Computed values

- Fe3TiO8 (Immm): DFT-r2SCAN ΔE_f -1.9 eV/atom
- CdZn7P8Se8S16 (C2): r2SCAN+D4 ΔE_f -0.5 eV/atom
- Zn3MnHf4 (#123): DFT-r2SCAN ΔE_f -0.2 eV/atom
- ordered AgAlTe0.5Se1.5 (#5): DFT-r2SCAN ΔE_f -0.7 eV/atom
- CsNbN2 (Fd-3m): DFT-r2SCAN ΔE_f -1.0 eV/atom
- Ti3Cu2 (I4/mmm): revTPSS ΔE_f -0.1 eV/atom
- FeCo5Al4 (R-3m): DFT-r2SCAN ΔE_f -0.5 eV/atom
- AlTeI (#62): DFT-HSE06 ΔE_f -0.7 eV/atom